{"compound": "YLuF₆", "space_group": "#10", "method": "SevenNet-l3i5 (machine-learned potential)", "volume [Å³ per atom]": 14.5}
{"compound": "CsRbAgAsCl₆", "space_group": "#216", "method": "TPSS", "energy of formation [eV per atom]": -1.20}
{"compound": "Mg₃Ga₂O₅Cl₂", "space_group": "#139", "method": "LDA", "mean electron mass [electron masses]": 0.40}
{"compound": "Mg₂SnO₄", "space_group": "#55", "method": "PET-OMat-S (machine-learned potential)", "volume [Å³ per atom]": 11.5}
{"compound": "ordered Ba₀.₅Sr₀.₅Zr₀.₅Hf₀.₅O₃", "space_group": "#47", "system": "using the BaSrZrTiO₆ cell parameters", "method": "LDA", "mean distance to the nearest neighbour [Å]": 2.170, "mean distance from the Hf site to its 6 nearest neighbours [Å]": 2.004}
{"compound": "Ga₃P₂Sb", "space_group": "#156", "method": "PET-OMAD-S+D3(BJ) (machine-learned potential)", "elastic constant C44 [GPa]": 31.94, "Poisson's ratio (Hill average)": 0.283, "Vickers hardness (empirical estimate) [GPa]": 5.404, "longitudinal speed of sound in a polycrystal [km/s]": 4.890, "transverse speed of sound in a polycrystal [km/s]": 2.688, "elastic Debye temperature [K]": 318.6}
{"compound": "TiMo", "space_group": "Pm-3m", "method": "LDA", "energy of formation [eV per atom]": -0.08}
{"compound": "Ru₂CoNi", "space_group": "#166", "system": "-1.2% (11-20) biaxial strain", "method": "revPBE", "net moment [μB per atom]": 0.24}